First-principles data

## Ca$_2$La$_2$Ru (space group P4/mmm, No. 123)
PET-OMat-S (machine-learned potential) results
formation energy: -0.12 eV/atom

## As$_5$B$_2$Ga$_2$In (space group R3m, No. 160)
PET-MAD-S 1.6 (machine-learned potential) results
formation energy: -0.04 eV/atom